Calculated properties

wurtzite CdS (P63mc) with Br on 1.39% of the S sites (2.8×10²⁰ cm⁻³) (periodic array of neutral dopants, at the undoped r2SCAN+rVV10 lattice, no spin-orbit coupling) was studied in LAK on r2SCAN geometries (remark: the same calculation in HSE06 missed its lab check), where its m*_opt ∥ c (undoped host, rigid bands, same n) equals 0.300 mₑ and its rigid-band optical mass m*_opt perpendicular to c of the undoped crystal at matched electron density equals 0.325 mₑ.
Within DFT (r2SCAN), InAlP2 (P-4m2) with Si on 3.12% of the Al sites (3.4×10²⁰ cm⁻³) (ordered alloy, periodic array of neutral dopants, at the undoped r2SCAN lattice, no spin-orbit coupling) (remark: the same calculation in HSE06 missed its lab check) is found to have a m*_opt ∥ c (undoped host, rigid bands, same n) of 0.318 mₑ and a rigid-band optical mass m*_opt perpendicular to c of the undoped crystal at matched electron density of 0.517 mₑ.
Within LAK on r2SCAN geometries, the P-4m2 phase of Si3Ge with antimony substituted for 0.521% of its silicon atoms (1.9×10²⁰ dopants per cm³) (ordered alloy host, neutral dopants in a periodic supercell, site with 2 Si and 2 Ge neighbors, lattice fixed at undoped r2SCAN values, C2v site, without spin-orbit coupling) (remark: the same calculation in HSE06 missed its lab check; another form is close in energy, and other methods may prefer it) is found to have a m*_opt ∥ c (undoped host, rigid bands, same n) of 0.315 mₑ and a rigid-band optical mass m*_opt perpendicular to c of the undoped crystal at matched electron density of 0.557 mₑ.
Within DFT (r2SCAN), hexagonal InN (P63mc) in which S substitutes for 2.78% of the N (dopant concentration 8.9×10²⁰ cm⁻³) (neutral dopants in a periodic supercell, undoped r2SCAN lattice parameters, without SOC) (remark: the same calculation in HSE06 missed its lab check) is found to have a m*_opt ∥ c (undoped host, rigid bands, same n) of 0.402 mₑ and a rigid-band optical mass m*_opt perpendicular to c of the undoped crystal at matched electron density of 0.440 mₑ.
Within DFT (r2SCAN), InGaZnO4 (R3m) with Sn on 4% of the Zn sites (4.9×10²⁰ cm⁻³) (crystal with Ga and Zn in separate layers, periodic array of neutral dopants, at the undoped r2SCAN lattice, no spin-orbit coupling) (remark: the same calculation in HSE06 missed its lab check) is found to have a m*_opt ∥ c (undoped host, rigid bands, same n) of 0.424 mₑ and a rigid-band optical mass m*_opt perpendicular to c of the undoped crystal at matched electron density of 0.411 mₑ.
Within DFT (r2SCAN), rhombohedral InGaZnO4 (R3m) with Ce substituting for 11.1% of the In (1.4×10²¹ dopants per cm³) (crystal with separate Ga and Zn layers, neutral dopants in a periodic supercell, undoped r2SCAN lattice parameters, without SOC) (remark: the same calculation in HSE06 missed its lab check; dopant states pin the Fermi level, so the carrier count is an estimate) is found to have a m*_opt ∥ c (undoped host, rigid bands, same n) of 0.350 mₑ and a rigid-band optical mass m*_opt perpendicular to c of the undoped crystal at matched electron density of 0.350 mₑ.
α-Ga2O3 (R-3c) with H on 2.08% of the O sites (1.3×10²¹ cm⁻³) (periodic array of neutral dopants, at the undoped r2SCAN lattice, no spin-orbit coupling) was studied in HSE06 on r2SCAN geometries (remark: this method missed its lab check), where its m*_opt ∥ c (undoped host, rigid bands, same n) equals 0.439 mₑ and its rigid-band optical mass m*_opt perpendicular to c of the undoped crystal at matched electron density equals 0.414 mₑ.
Zn2SnO4 (P4122) doped with 1.5×10^21 cm^-3 Mo on Zn sites (6.25% substitution) (neutral dopant in a periodic supercell, site coordinated by 6 O, undoped r2SCAN lattice parameters, without SOC) was studied in LAK on r2SCAN geometries (remark: the same calculation in HSE06 missed its lab check), where its m*_opt ∥ c (undoped host, rigid bands, same n) equals 0.460 mₑ and its rigid-band optical mass m*_opt perpendicular to c of the undoped crystal at matched electron density equals 0.470 mₑ.
Within LAK on r2SCAN geometries, rhombohedral InGaZnO4 (R3m) with Lu substituting for 11.1% of the Zn (1.4×10²¹ dopants per cm³) (crystal with separate Ga and Zn layers, neutral dopants in a periodic supercell, undoped r2SCAN lattice parameters, without SOC) (remark: the same calculation in HSE06 missed its lab check) is found to have a m*_opt ∥ c (undoped host, rigid bands, same n) of 0.518 mₑ and a rigid-band optical mass m*_opt perpendicular to c of the undoped crystal at matched electron density of 0.444 mₑ.
Within TASK on r2SCAN geometries, InAlP2 (P-4m2) with Zn on 3.12% of the In sites (3.4×10²⁰ cm⁻³) (ordered alloy, periodic array of neutral dopants, at the undoped r2SCAN lattice, no spin-orbit coupling) (remark: the same calculation in HSE06 missed its lab check) is found to have an optical effective mass along c of the undoped host in the rigid-band approximation at the same hole concentration of 0.680 mₑ and an optical mass m*_opt normal to c (undoped host, rigid bands, same hole concentration) of 0.540 mₑ.
Within DFT (r2SCAN), 4H-SiC (P63mc) with Be on 2.78% of the Si sites (1.3×10²¹ cm⁻³) (periodic array of neutral dopants, site beside 4 C (hexagonal), at the undoped r2SCAN lattice, site symmetry 3m, no spin-orbit coupling) (remark: the same calculation in HSE06 missed its lab check; another form is close in energy, and other methods may prefer it) is found to have an optical effective mass along c of the undoped host in the rigid-band approximation at the same hole concentration of 1.08 mₑ and an optical mass m*_opt normal to c (undoped host, rigid bands, same hole concentration) of 1.15 mₑ.
Within LAK on r2SCAN geometries, Te-doped InAlP2 (P4̅m2), 3.12% Te_P, 6.8×10²⁰ cm⁻³ (atomically ordered alloy, neutral dopants on a regular lattice, r2SCAN cell of the dopant-free crystal, SOC off) (remark: the same calculation in HSE06 missed its lab check) is found to have a m*_opt ∥ c (undoped host, rigid bands, same n) of 0.363 mₑ and a rigid-band optical mass m*_opt perpendicular to c of the undoped crystal at matched electron density of 0.534 mₑ.
Zn-doped γ-InSe (space group R3m), 2% Zn on the In sublattice, 3.4×10²⁰ cm⁻³ (layered bulk, q = 0 dopants in a periodic supercell, site adjacent to 3 Se and 1 In on the −z side of its layer, cell fixed at the host r2SCAN+rVV10 lattice, dopant site 3m, spin-orbit coupling not included) was studied in r2SCAN on r2SCAN+rVV10 geometries (remark: the same calculation in HSE06 missed its lab check; another form is close in energy, and other methods may prefer it), where its optical effective mass along c of the undoped host in the rigid-band approximation at the same hole concentration equals 0.212 mₑ and its optical mass m*_opt normal to c (undoped host, rigid bands, same hole concentration) equals 1.41 mₑ.